gas-phase ion-pair formation e⁻ + GaMe2(SMe) → GaMe(SMe)⁺ + CH3⁻ + e⁻ | PBE0-D3(BJ)//ωB97X-D3(BJ) (remark: not checked against measurements) | 0 K thermochemical threshold energy: 9.54 eV
OH-terminated anatase TiO<sub>2</sub>(001) (4.7 terminal OH nm⁻²), F atom (in F5Mo; bonded to Mo; one of 3 alike) of reacted MoF6 (split into F5MoO (with O from the slab, on Ti) and F (on Ti)), adsorbed at an areal density of 0.78/nm² | r2SCAN ΔSCF on r2SCAN+rVV10 geometries (remark: not checked against measurements; the real surface's full reconstruction is left out; other products may be lower) | F 1s initial-state shift vs. Mo-bound F in MoF<sub>6</sub>(g): -0.48 eV
amorphous Ga-Zn mixed oxide with a molar Ga-to-Zn ratio of 1:2, O atom (neighbours Ga at 1.86 Å (which has 4 O), Ga at 1.91 Å (4 O), Zn at 2.05 Å (4 O), Zn at 2.05 Å (4 O); 3.43 Å from the defect) at an O vacancy (charge +2; the missing O was bonded to 1 Ga and 2 Zn; nearest metals Zn at 2.5 Å, Zn at 2.5 Å, Ga at 2.9 Å, Ga at 3.1 Å and Ga at 3.4 Å) | r2SCAN (remark: not checked against measurements; a learned potential made the glass; includes a lasting rearrangement of the glass; without the cell's charged background, about 0.2 eV higher per unit of positive charge; with the core hole its sign may differ) | initial-state oxygen 1s core-electron binding energy minus its mean value in the film without defects: 0.53 eV | initial-state oxygen 1s core-electron binding energy minus that of the same atom without the defect: 0.58 eV
a-In–Ga–Zn–O with cation ratio In:Ga:Zn = 3:1:1, O atom (of a hydroxyl; neighbours In at 2.07 Å (which has 5 O), In at 2.26 Å (7 O); H at 0.983 Å; 0.98 Å from the defect) at interstitial H (charge -1; as a hydroxyl; nearest metals In at 2.4 Å, In at 2.5 Å, In at 2.9 Å, Ga at 2.9 Å and Ga at 3.3 Å) | HSE06 on r2SCAN geometries (remark: such values missed their lab check; a learned potential made the glass; metals trap two of the electrons, and in HSE06 such forms are almost never as stable as charge +1) | ¹⁷O quadrupolar coupling constant C_Q: 6.51 MHz | quadrupolar asymmetry parameter η<sub>Q</sub>: 0.64
Mo4 cluster adsorbed on the clean (-111) surface of monoclinic HfO<sub>2</sub>, lowest-energy 3D or upright configuration | r2SCAN+rVV10 | d<sub>min</sub>(Mo-Mo) in the cluster: 2.19 Å | shortest interatomic distance to O in the surface: 2.16 Å | net atomic charge summed over the cluster, Bader method: 0.63 e | μ<sub>spin</sub>(cluster), Hirshfeld: 1.6 μB | binding energy of the cluster to the surface, relative to the free cluster in the same frozen geometry (positive if bound): 6.38 eV
gaseous Zr(NMe2)2, name: bis(dimethylamido)zirconium | ωB97M-V//ωB97X-D3(BJ) (remark: not checked against measurements; a ground state's spin is unsure; spin-contaminated) | adiabatic ionization energy: 5.49 eV | vertical electron affinity: 0.20 eV | electron affinity E(optimized neutral) − E(optimized anion): 0.36 eV
a free-standing (100) film of 6 cation layers cut from polar orthorhombic (Pca21) Hf0.5Zr0.5O2, polar axis c, Hf and Zr in alternate planes, with 2 × (O replaced by NH) on each face per 26 Å² cell | r2SCAN+rVV10 (remark: not checked against measurements) | distance between cation planes 1 and 2, counting from the positively polarised side: 2.543 Å | distance between cation planes 2 and 3, counting from the positively polarised side: 2.634 Å | distance between cation planes 3 and 4, counting from the positively polarised side: 2.634 Å | distance between cation planes 4 and 5, counting from the positively polarised side: 2.633 Å | distance between cation planes 5 and 6, counting from the positively polarised side: 2.546 Å
V_O near the orthorhombic Hf<sub>0.5</sub>Zr<sub>0.5</sub>O<sub>2</sub>(100)/amorphous Al<sub>2</sub>O<sub>3</sub> interface, 0.0 Å into the amorphous Al2O3 from interface 1, total charge +1, reaction: H in the O vacancy → the vacancy + H on a nearby anion | r2SCAN + harmonic transition-state theory (remark: one path at one site in one model; only H's modes are counted; no tunnelling; not checked against measurements) | forward H/D kinetic isotope effect at 125 °C: 1.9 | forward H/D kinetic isotope effect at 400 °C: 1.6
splitting of chemisorbed CH<sub>3</sub>CH(CH<sub>2</sub>)CH<sub>3</sub> into adsorbed CH<sub>3</sub>C(CH<sub>2</sub>)CH<sub>3</sub> and a hydrogen adatom on Al-terminated Al<sub>3</sub>Ta(110) | r2SCAN+rVV10//rev-vdW-DF2 (remark: the same calculation in rev-vdW-DF2 missed its lab check) | forward activation barrier from the adsorbed reactant: 1.00 eV
free-standing Al<sub>2</sub>O<sub>3</sub>(001) (θ parent phase, C2/m, thickness of 6 cation layers), planes indexed in a 11.8 × 2.9 × 5.6 Å lattice, (2×1) surface mesh, loading of 3 H<sub>2</sub>O/34 Å² on each face | r2SCAN on r2SCAN+rVV10 geometries (remark: not checked against measurements; some molecules are loosely bound and turn easily; sensitive to the arrangement of H) | vacuum-level difference ΔE<sub>vac</sub> between the two sides (absolute value): 0.48 eV
the reaction AlCpCl* → AlCl* + (Cp)* on Al-terminated γ-TiAl(110) | optB88-vdW//rev-vdW-DF2 (remark: this method puts whole depositions too far uphill) | reaction energy with each species adsorbed separately: 0.24 eV
bare, unpassivated NiSi(010) (space group No. 62, Pnma setting, b shortest), O atom (in OH; bonded to H, and to Si of the surface) of reacted CF3COOH (split into OH (on Si) and C2F3O (on Ni and Si)), adsorbed at an areal density of 0.89/nm² | RPBE ΔSCF on r2SCAN+rVV10 geometries (remark: not checked against measurements; the thin slab distorts; the surface is metastable, as it has a lower form; other products may be lower) | XPS chemical shift of O 1s vs. O bonded to H and C in the free CF<sub>3</sub>COOH molecule, corrected by adding the adsorbate-free surface's work function: -5.37 eV
gaseous BS, name: boron monosulfide | r2SCAN-D4//ωB97X-D3(BJ) (remark: this method's mean absolute error is over its lab check's limit) | electron affinity E(optimized neutral) − E(optimized anion): 2.05 eV
amorphous In-Zn mixed oxide with a molar In-to-Zn ratio of 1:2, O atom (bonded to 4 In; 3.19 Å from the defect) at an O vacancy (charge 0; the missing O was bonded to 3 In and 1 Zn; nearest metals In at 1.2 Å, Zn at 2.1 Å, In at 2.3 Å, In at 3.1 Å and In at 3.2 Å) | r2SCAN (remark: such values missed their lab check; a learned potential made the glass; the structure isn't a minimum in HSE06) | ¹⁷O quadrupolar coupling constant C_Q: 4.58 MHz | quadrupolar asymmetry parameter η<sub>Q</sub>: 0.50
β-Si3N4(0001) with 6.0 NH2 and 6.0 NH per nm², etch step (*N)2(*NH)SiCl + HF(g) → (*N)2(*NH)SiF + HCl(g) (HF replacing Cl), 1.50 nm² cell | transition-state theory on r2SCAN+rVV10 (remark: this method missed its lab check on barriers) | log base 10 of the number of barrier crossings per second per open site from the gas at 25 °C and 1 Torr: -12.5 | log base 10 of the number of barrier crossings per second per open site from the gas at 250 °C and 1 Torr: -5.7 | log base 10 of the number of barrier crossings per second per open site from the gas at 600 °C and 1 Torr: -2.0 | log10 of the forward rate constant (s⁻¹) at 25 °C, starting from the adsorbed reactant: -11.1 | log10 of the forward rate constant (s⁻¹) at 250 °C, starting from the adsorbed reactant: -0.8 | log10 of the forward rate constant (s⁻¹) at 600 °C, starting from the adsorbed reactant: 4.6
low-k organosilicate glass (SiCOH) with a 1:1 CH3:Si ratio (Si<sub>22</sub>C<sub>22</sub>O<sub>33</sub>H<sub>66</sub> supercell), reaction Si-O + NH3 → Si-NH2 + H-O of one molecule with one Si-O bond, search over bonds of this kind, lowest result | r2SCAN+rVV10 (remark: this method missed its lab check on reaction energies; the glass is a bond-switching model) | reaction energy relative to the gas-phase molecule and the pristine glass (negative = exothermic): -0.11 eV